Computed values

tetragonal BaPdAuIn2 (P4/nmm, no. 129), 197Au Mössbauer spectrum; r²SCAN; quadrupole splitting (Au) -0.38 mm/s; field gradient Vzz (Au) -3.58 ×10²¹ V/m²; field gradient's asymmetry (Au) 0.00
cubic SrScIr4 (F-43m, no. 216), 193Ir Mössbauer spectrum; r²SCAN; quadrupole splitting (Ir) -3.43 mm/s; field gradient Vzz (Ir) -22.3 ×10²¹ V/m²; field gradient's asymmetry (Ir) 0.00
orthorhombic W2RuIr (Pmma, no. 51), 193Ir Mössbauer spectrum; r²SCAN; quadrupole splitting (Ir) -0.26 mm/s; field gradient Vzz (Ir) -1.67 ×10²¹ V/m²; field gradient's asymmetry (Ir) 0.31
orthorhombic Mg6IrCu5 (Cmmm, no. 65), 193Ir Mössbauer spectrum; r²SCAN; quadrupole splitting (Ir) 0.59 mm/s; field gradient Vzz (Ir) 3.83 ×10²¹ V/m²; field gradient's asymmetry (Ir) 0.01
monoclinic NiAuZn (P2_1/m, no. 11), 197Au Mössbauer spectrum; r²SCAN; quadrupole splitting (Au) 0.97 mm/s; field gradient Vzz (Au) 8.87 ×10²¹ V/m²; field gradient's asymmetry (Au) 0.40
orthorhombic BaAu2Ga (Pmmn, no. 59), 197Au Mössbauer spectrum; r²SCAN; quadrupole splitting (Au) 2.47 mm/s; field gradient Vzz (Au) 23.2 ×10²¹ V/m²; field gradient's asymmetry (Au) 0.21
orthorhombic TaVIrPt (Pmmm, no. 47), 193Ir Mössbauer spectrum; r²SCAN; quadrupole splitting (Ir) -1.20 mm/s; field gradient Vzz (Ir) -7.77 ×10²¹ V/m²; field gradient's asymmetry (Ir) 0.04
Ba2CoIrGa6 (R-3m), 193Ir Mössbauer spectrum; r²SCAN; quadrupole splitting (Ir) -0.44 mm/s; field gradient Vzz (Ir) -2.84 ×10²¹ V/m²; field gradient's asymmetry (Ir) 0.00
monoclinic La2IrAgZn (P2_1/m, no. 11), 193Ir Mössbauer spectrum; r²SCAN; quadrupole splitting (Ir) -5.56 mm/s; field gradient Vzz (Ir) -34.4 ×10²¹ V/m²; field gradient's asymmetry (Ir) 0.55
tetragonal Y2IrInC (P4/mmm, no. 123), 193Ir Mössbauer spectrum; r²SCAN; quadrupole splitting (Ir) -8.45 mm/s; field gradient Vzz (Ir) -54.8 ×10²¹ V/m²; field gradient's asymmetry (Ir) 0.00
monoclinic Ru2Ir (C2/m, no. 12), 193Ir Mössbauer spectrum; r²SCAN; quadrupole splitting (Ir) -0.19 mm/s; field gradient Vzz (Ir) -1.22 ×10²¹ V/m²; field gradient's asymmetry (Ir) 0.13
tetragonal MnFe2Ir (P4/mmm, no. 123), 193Ir Mössbauer spectrum; r²SCAN; quadrupole splitting (Ir) -2.18 mm/s; field gradient Vzz (Ir) -14.1 ×10²¹ V/m²; field gradient's asymmetry (Ir) 0.00
orthorhombic Ca2Au2Bi (Cmmm, no. 65), 197Au Mössbauer spectrum; r²SCAN+rVV10; quadrupole splitting (Au) 3.04 mm/s; field gradient Vzz (Au) 28.2 ×10²¹ V/m²; field gradient's asymmetry (Au) 0.29
orthorhombic Ba3AuGa (Fmmm, no. 69), 197Au Mössbauer spectrum; r²SCAN; quadrupole splitting (Au) -1.78 mm/s; field gradient Vzz (Au) -15.1 ×10²¹ V/m²; field gradient's asymmetry (Au) 0.84
orthorhombic Sr4AuGa3 (Pmm2, no. 25), 197Au Mössbauer spectrum; r²SCAN; quadrupole splitting (Au) -2.45 mm/s; field gradient Vzz (Au) -22.9 ×10²¹ V/m²; field gradient's asymmetry (Au) 0.22
monoclinic CoIrTe4 (P2/m, no. 10), 193Ir Mössbauer spectrum; r²SCAN+rVV10; quadrupole splitting (Ir) 0.66 mm/s; field gradient Vzz (Ir) 4.27 ×10²¹ V/m²; field gradient's asymmetry (Ir) 0.08
cubic MgNiIrIn (F-43m, no. 216), 193Ir Mössbauer spectrum; r²SCAN; quadrupole splitting (Ir) -0.16 mm/s; field gradient Vzz (Ir) -1.01 ×10²¹ V/m²; field gradient's asymmetry (Ir) 0.00
orthorhombic Sr3Ni4Ir2As6 (Immm, no. 71), 193Ir Mössbauer spectrum; r²SCAN; quadrupole splitting (Ir) -1.43 mm/s; field gradient Vzz (Ir) -8.39 ×10²¹ V/m²; field gradient's asymmetry (Ir) 0.83
tetragonal Ni2AuIn (I-4m2, no. 119), 197Au Mössbauer spectrum; r²SCAN; quadrupole splitting (Au) 0.81 mm/s; field gradient Vzz (Au) 7.60 ×10²¹ V/m²; field gradient's asymmetry (Au) 0.00
orthorhombic IrAu2Sn6 (Immm, no. 71), 193Ir Mössbauer spectrum; r²SCAN; quadrupole splitting (Ir) -0.19 mm/s; field gradient Vzz (Ir) -1.21 ×10²¹ V/m²; field gradient's asymmetry (Ir) 0.47
YAuOSe (P4/nmm), 197Au Mössbauer spectrum; r²SCAN; quadrupole splitting (Au) 0.47 mm/s; field gradient Vzz (Au) 4.42 ×10²¹ V/m²; field gradient's asymmetry (Au) 0.00
rhombohedral RuIrPd2 (R3m, no. 160), 193Ir Mössbauer spectrum; r²SCAN; quadrupole splitting (Ir) 1.03 mm/s; field gradient Vzz (Ir) 6.65 ×10²¹ V/m²; field gradient's asymmetry (Ir) 0.00
orthorhombic CuAuSb2 (Amm2, no. 38), 197Au Mössbauer spectrum; r²SCAN; quadrupole splitting (Au) 1.68 mm/s; field gradient Vzz (Au) 15.8 ×10²¹ V/m²; field gradient's asymmetry (Au) 0.01
trigonal CaRhIrO6 (P-31c, no. 163), 193Ir Mössbauer spectrum; r²SCAN; quadrupole splitting (Ir) 1.33 mm/s; field gradient Vzz (Ir) 8.53 ×10²¹ V/m²; field gradient's asymmetry (Ir) 0.20